First-principles data

Formula & Case & Method & Remark & Base-10 logarithm of the forward rate per unoccupied site in s⁻¹, from the gas at 1 Torr, 25 °C & Base-10 logarithm of the forward rate per unoccupied site in s⁻¹, from the gas at 1 Torr, 250 °C & Base-10 logarithm of the forward rate per unoccupied site in s⁻¹, from the gas at 1 Torr, 600 °C \\
\hline
a-SiO2 surface, OH coverage 4.1 nm⁻² & etch step (*O)3SiF + H(g) → (*O)2SiF• + *OH (H• breaking the Si-O back bond, from the O side), site with one Si atom initially bonded to one F (1.58 Å) and three O (1.60, 1.61, 1.63 Å), 1.45 nm² surface cell & transition-state theory on ωB97M-V//r2SCAN+rVV10 with a CCSD(T) cluster correction & this method missed its lab check on barriers; one patch of a glass that a learned potential made; one site of one small amorphous model; semilocal DFT tends to lower or remove radicals' barriers; the reference surface relaxed to a lower form; the surface is metastable, as it has a lower form & -25.7 & -12.4 & -5.3 \\